First-principles data

A surface Ru atom (bonded to 9 Ru, and to Cl of the adsorbate; 1.2 Å below the adsorbate-free surface's top heavy atom; one of 4 alike) beside reacted BCl3 (split into BCl2 (on O and Ru) and Cl (on Ru)) on (0001) face of ruthenium with 25% of its hcp hollows filled by oxygen in a 2×2 superstructure (at a coverage of 0.99/nm²) was studied in r2SCAN ΔSCF on r2SCAN+rVV10 geometries (remark: its lab check passed, but had no case like this; other products may be lower), where its ruthenium 3d5/2 electron binding energy below the Fermi level after calibration against a single experimental peak equals 279.68 eV, its Ru 3d5/2 CLS relative to the substrate component equals -0.32 eV, its initial-state component of the Ru 3d5/2 binding energy shift with respect to the substrate line equals -0.29 eV and its final-state (screening) contribution to the Ru 3d5/2 binding energy shift from the substrate line equals -0.03 eV.